DFT results

| Compound | Space group | Case | Functional | Lattice constant a [Å] | Lattice constant c [Å] |
|---|---|---|---|---|---|
| niobium trialuminide | I4/mmm | D0_22 structure | GGA-PBEsol | 3.825 | 8.571 |